Simulation summary

Calculations on a gain peak (mostly the O-H stretch of hydrogen-bonded OH bonded to Si) in the infrared difference spectrum (after less before, reacting groups only, field normal to the surface, 20 cm-1 line width) of the step O-H* + O-Si(nPr)Cl2* → (O)2Si(nPr)Cl* + HCl (earlier: Si(nPr)Cl3 binds at O-H and loses Cl as HCl) on amorphous SiO2 with 4.1 OH per nm² (1.5 nm² cell) with r²SCAN+rVV10 (remark: such values missed their lab check in r2SCAN+rVV10; one small patch, and a learned potential made the glass; the product may have lower forms) yield a band position (harmonic approximation) of 3656 cm^-1.